Simulation summary

formula & space group & method & remark & result \\
\hline
Zr2La2O5Se2 & I4/mmm & HSE06 & - & electronic permittivity 5.08; refractive index 2.25; birefringence 0.086; reflectance below the gap 0.148; electronic polarisability 28.5 Å³ per formula unit \\
Dy3SbO3 & C2/m & r2SCAN & - & electronic permittivity 8.05; ionic permittivity 16.5; refractive index 2.84; birefringence 0.771; reflectance below the gap 0.229; electronic polarisability 21.6 Å³ per formula unit \\
NiKRb2F6 & I4/mmm & r2SCAN+U and HSE06 & has imaginary modes & electronic permittivity 2.21; ionic permittivity 4.91; refractive index 1.49; birefringence 0.021; reflectance below the gap 0.038; electronic polarisability 11.4 Å³ per formula unit \\
PdK4P2S8 & P-1 & HSE06 & - & electronic permittivity 3.83; refractive index 1.96; birefringence 0.277; reflectance below the gap 0.105; electronic polarisability 44.0 Å³ per formula unit \\
AuCuF5 & P-1 & HSE06 & - & electronic permittivity 2.79; refractive index 1.67; birefringence 0.255; reflectance below the gap 0.063; electronic polarisability 8.55 Å³ per formula unit \\
Mg2AsPO7 & Cm & r2SCAN & has imaginary modes & electronic permittivity 2.80; refractive index 1.67; birefringence 0.044; reflectance below the gap 0.064; electronic polarisability 11.0 Å³ per formula unit; highest polar longitudinal frequency 1162 cm-1 \\
AgLaCa2F8 & I4/mmm & r2SCAN & - & electronic permittivity 2.41; ionic permittivity 5.89; refractive index 1.55; birefringence 0.002; reflectance below the gap 0.047; electronic polarisability 13.4 Å³ per formula unit \\
LaFeF6 & Fm-3m & HSE06 & - & electronic permittivity 2.05; refractive index 1.43; birefringence 0.000; reflectance below the gap 0.031; electronic polarisability 9.63 Å³ per formula unit \\
TiMgCu2Se4 & I-42m & HSE06 & - & electronic permittivity 7.74; refractive index 2.78; birefringence 0.231; reflectance below the gap 0.222; electronic polarisability 30.1 Å³ per formula unit \\
MoAl6Sr4O16 & I-4m2 & HSE06 & - & electronic permittivity 2.57; refractive index 1.60; birefringence 0.006; reflectance below the gap 0.054; electronic polarisability 34.9 Å³ per formula unit \\
Mg2BaSi2O7 & C2/c & r2SCAN & - & electronic permittivity 2.74; ionic permittivity 6.50; refractive index 1.66; birefringence 0.019; reflectance below the gap 0.061; electronic polarisability 13.9 Å³ per formula unit \\
VLaF5 & C2/c & r2SCAN+U and HSE06 & - & electronic permittivity 2.20; ionic permittivity 4.30; refractive index 1.48; birefringence 0.038; reflectance below the gap 0.038; electronic polarisability 8.06 Å³ per formula unit \\